Computed values

We ran PBEsol on MoNbSi in P3m1, #156 (constrained to the TaNbSi lattice) and found that its ⟨dNN⟩ is 2.555 Å and its mean distance d_avg of the 6 nearest atoms from the Mo site is 2.636 Å.
When TaW2 in I4/mmm (on the lattice of TaNi2) is calculated with PBEsol, the ⟨dNN⟩ is 2.566 Å and the mean distance d_avg of the 10 nearest atoms from the W site is 2.574 Å.
We ran PBEsol on RuS2 in Pa-3, #205 (constrained to the RuSe2 lattice) and found that its ⟨dNN⟩ is 2.383 Å and its mean distance d_avg of the 4 nearest atoms from the S site is 2.441 Å.
When ordered Hf0.5Ti0.5N in P-6m2, #187 (constrained to the HfZrN2 lattice) is calculated with PBEsol, the ⟨dNN⟩ is 2.254 Å and the mean distance d_avg of the 6 nearest atoms from the Ti site is 2.242 Å.
We ran PBEsol on CaZn5 in P6/mmm, #191 (constrained to the CaCu5 lattice) and found that its ⟨dNN⟩ is 2.535 Å and its average distance from the Zn site to its first coordination shell is 2.478 Å.
When ZrHfO4 in I41/a (on the lattice of ZrGeO4) is calculated with PBEsol, the ⟨dNN⟩ is 2.024 Å and the mean distance d_avg of the 4 nearest atoms from the Hf site is 2.021 Å.
When AlB2-type YB2 in P6/mmm, #191 (under uniaxial strain of +2% in the [11-20] direction, other dimensions fixed) is calculated with PBEsol, the ⟨dNN⟩ is 2.150 Å, the minimum first-shell coordination distance d_min of B is 1.878 Å and the longest B–neighbour distance in the first coordination sphere is 1.924 Å.
When CuMgAs in P4/nmm (on the lattice of NaMgAs) is calculated with PBEsol, the ⟨dNN⟩ is 2.424 Å and the mean distance d_avg of the 13 nearest atoms from the Cu site is 3.439 Å.
When YGa2 in P6/mmm, #191 (-2.25% (11-20) biaxial strain, out-of-plane dimension fixed) is calculated with PBEsol, the ⟨dNN⟩ is 2.597 Å, the minimum first-shell coordination distance d_min of Ga is 2.364 Å and the longest Ga–neighbour distance in the first coordination sphere is 2.380 Å.
When SnAs in I4mm (on the lattice of SnP) is calculated with PBEsol, the ⟨dNN⟩ is 2.668 Å and the mean distance d_avg of the 5 nearest atoms from the As site is 2.708 Å.
When Ni3Si in Pm-3m (-2.4% uniaxial strain along [110], other dimensions held) is calculated with PBEsol, the ⟨dNN⟩ is 2.389 Å, the minimum first-shell coordination distance d_min of Si is 2.389 Å and the longest Si–neighbour distance in the first coordination sphere is 2.447 Å.
We ran PBEsol on RuAl in P3m1 (on the lattice of AgAl) and found that its ⟨dNN⟩ is 2.636 Å and its mean distance d_avg of the 12 nearest atoms from the Ru site is 2.789 Å.
When HAlO2 in Pmn21 (+3% biaxial strain in the (001) plane, other dimensions held) is calculated with PBEsol, the ⟨dNN⟩ is 1.374 Å, the minimum first-shell coordination distance d_min of Al is 1.884 Å and the longest Al–neighbour distance in the first coordination sphere is 2.044 Å.
When Pt2Al3 in P-3m1, #164 (+3% (0001) biaxial strain, out-of-plane dimension fixed) is calculated with PBEsol, the ⟨dNN⟩ is 2.542 Å, the minimum first-shell coordination distance d_min of Al is 2.518 Å and the longest Al–neighbour distance in the first coordination sphere is 3.093 Å.
We ran PBEsol on SiC in P3m1, #156 (+1.5% (0001) biaxial strain, out-of-plane dimension fixed) and found that its ⟨dNN⟩ is 1.808 Å, its minimum first-shell coordination distance d_min of C is 1.613 Å and its longest C–neighbour distance in the first coordination sphere is 1.912 Å.
We ran r2SCAN on Sc2PC2 in I4/mmm (on the lattice of Sc2BC2) and found that its ⟨dNN⟩ is 1.836 Å and its mean distance d_avg of the 2 nearest atoms from the P site is 1.682 Å.